Calculated properties

With r2SCAN meta-GGA, we obtain for BaCa₂O₆ [P-1, triclinic] a K_0 of 84 GPa.